Computed values

[binary-encounter-Bethe (BEB) theory on Hartree-Fock orbitals with an ωB97M-V threshold] gaseous SeBr(NH2), name: amidobromoselenium (remark: this method missed its lab check): maximum total electron-impact ionization cross section = 10.5 Å²
[r²SCAN] GaAs [F-43m], interstitial H at the As core of the perfect 60° dislocation, Burgers vector 1/2⟨110⟩, line along ⟨110⟩, glide plane (111), core structure: glide set, with a 5/7 ring and a single period, one defect per 16.0 Å of line (remark: this method missed its lab check in Si; includes the potential of a charged line, which depends on the cell): defect–dislocation interaction energy at defect charge q = +1, with attraction counted as positive = 1.34 eV